Computed values

cubic Sc$_{2}$O$_{3}$, oxygen–scandium divacancy, charge state -1, at the Sc site coordinated by 6 O at 2.08–2.16 Å | r2SCAN meta-GGA (remark: such values missed their lab check, which had only other elements) | defect-induced change in the 2p binding energy of one scandium atom 2.7 Å from the center of the defect (initial-state model, relative to the perfect crystal): -0.41 eV | initial-state Sc 2p core-level shift (CLS) in binding energy vs. pristine bulk, mean over 2 atoms 3.1 Å from the defect centre: -0.06 eV | defect-induced change in the 2p binding energy of one scandium atom 3.4 Å from the center of the defect (initial-state model, relative to the perfect crystal): -0.50 eV | defect-induced change in the 2p binding energy of one scandium atom 3.5 Å from the center of the defect (initial-state model, relative to the perfect crystal): -0.39 eV | initial-state Sc 2p core-level shift (CLS) in binding energy vs. pristine bulk, mean over 2 atoms 3.8 Å from the defect centre: -0.51 eV | defect-induced change in the 2p binding energy of one scandium atom 4.0 Å from the center of the defect (initial-state model, relative to the perfect crystal): -0.55 eV